{"compound": "anti-Ruddlesden–Popper Bi2Ca4O(100) slab", "system": "slab thickness = 9.4 Å", "method": "DFT-PBEsol", "VBM depth below vacuum [eV]": 3.06}
{"compound": "HfSnO3", "space_group": "R-3", "system": "two-dimensional structure, 1-layer", "method": "DFT-PBEsol", "VBM depth below vacuum [eV]": 5.46}